| Crystal | Method | Remark | Result |
|---|---|---|---|
| a-As₄₄In₁₈S₃₈ | r2SCAN+rVV10 | a learned potential made the glass | density 4.38 g/cm³ |
| a-Hf₀.₇₆Ge₀.₂₄O₂ | r2SCAN+rVV10 | a learned potential made the glass | density 7.956 g/cm³; Young's modulus 123.515 GPa; mean coordination of the cations 5.839; mean bond length 2.050 Å; formation energy -3.225 eV/atom |
| a-In₀.₇Ge₀.₂₅Sn₀.₀₅O₁.₆₅ | r2SCAN+rVV10 | a learned potential made the glass | density 6.283 g/cm³; Young's modulus 101.564 GPa; mean coordination of the cations 5.386; mean bond length 2.077 Å; formation energy -1.784 eV/atom |
| a-As₃₃Ga₁₃S₄₁.₆Se₁₂.₄ | a learned potential | - | density 3.607 g/cm³; number density 38.153 atoms/nm³; mean coordination 2.658 |
| a-Si₀.₉₅Al₀.₀₅OxNy (N/(N+O) = 0.33) | r2SCAN+rVV10 | a learned potential made the glass | density 2.56 g/cm³ |
| a-Si₀.₅₅La₀.₂₅Ti₀.₂O₁.₈₇₅ | r2SCAN+rVV10 | a learned potential made the glass | density 3.70 g/cm³ |
| a-Sb₁₁Se₃₉Te₅₀ | r2SCAN+rVV10 | a learned potential made the glass | density 5.39 g/cm³ |
| a-Zr₀.₄₃Ti₀.₃₈Nb₀.₁₉O₂.₀₉₅ | r2SCAN+rVV10 | a learned potential made the glass | density 4.76 g/cm³ |
| a-Si₀.₆₂Zr₀.₂₃B₀.₁₅O₁.₉₂₅ | r2SCAN+rVV10 | a learned potential made the glass | density 2.846 g/cm³; Young's modulus 65.223 GPa; mean coordination of the cations 4.221; mean bond length 1.725 Å; formation energy -3.037 eV/atom |
| a-Zr₀.₅₃Ta₀.₃₁Hf₀.₁₆O₂.₁₅₅ | r2SCAN+rVV10 | a learned potential made the glass | density 7.079 g/cm³; Young's modulus 142.749 GPa; mean coordination of the cations 6.401; mean bond length 2.091 Å; formation energy -3.461 eV/atom |
| a-Si₀.₅₅Al₀.₃₇Ti₀.₀₈O₁.₈₁₅ | a learned potential | - | density 2.469 g/cm³; number density 71.795 atoms/nm³; mean coordination of the cations 4.151 |
| a-Si₀.₅₁Ge₀.₂₅Sr₀.₂₄O₁.₇₆ | r2SCAN+rVV10 | a learned potential made the glass | density 3.32 g/cm³ |